Calculated properties

[SevenNet-0 (machine-learned potential)] HfSc2Te4 (Cmmm, #65): formation enthalpy = -1.12 eV per atom
[HSE06] Zn3PbTe4 (P-43m, #215) (remark: without LO-TO splitting): highest Γ-point phonon frequency = 155 cm⁻¹
[r2SCAN] AlZnAgTi (F-43m, #216): density of states within about 0.2 eV of the Fermi energy = 0.597 states/eV per atom, average band velocity magnitude at E_F = 3.114 10⁵ m/s, direction-averaged Drude plasma frequency = 3.636 eV, directionally averaged resistivity–mean free path product = 15.85 10⁻¹⁶ Ω m²
[PBEsol] Zn2AuTi3 (P4mm, #99): calculated density = 8.398 g/cm^3, mean nearest-neighbor separation = 2.701 angstrom, a-axis length = 3.195 angstrom, c-axis lattice parameter = 9.129 angstrom, average distance from the Au site to its 14 nearest neighbors = 2.894 angstrom
[PBEsol] Ga2AgMo (P4/mmm, #123): density of states within about 0.2 eV of the Fermi energy = 0.553 states/eV per atom, shear modulus (VRH average) = 60.79 GPa, Hill-averaged Young's modulus = 161.4 GPa, stiffness matrix element C11 = 221.8 GPa, stiffness matrix element C12 = 113.1 GPa, stiffness matrix element C13 = 133.0 GPa
[SG4] Nb4V (C2/m, #12): density of states within about 0.2 eV of the Fermi energy = 1.524 states/eV per atom
[MACE-MPA-0 (machine-learned potential)] AlNiZnHf (P63mc, #186): bulk elastic modulus = 140 GPa
[r2SCAN] CuTa2 (I4/mmm, #139), in the unit cell of Ta2Pt: density of states within about 0.2 eV of the Fermi energy = 0.774 states/eV per atom, average band velocity magnitude at E_F = 4.673 10⁵ m/s
[PBEsol] Ge3Si (R3m, #160): computed E_g = 0.29 eV
[r2SCAN] LuCdNO (Pmma, #51), in the unit cell of MgLuNO: minimum optical phonon frequency ω_min at the Γ point (imaginary modes negative) = 23.45 cm⁻¹
[PBEsol] antifluorite magnesium germanide (Fm-3m, #225): longitudinal acoustic velocity (polycrystalline average) = 5.940 km/s, S-wave velocity of the polycrystalline material = 3.696 km/s, Debye characteristic temperature from elastic data = 436.7 K; vs measured: Debye temperature = 492 K (single crystal, from elastic constants)
[PET-OMat-S (machine-learned potential)] CdAuBaGe2 (I-4m2, #119) (remark: without LO-TO splitting): highest Γ-point phonon frequency = 193 cm⁻¹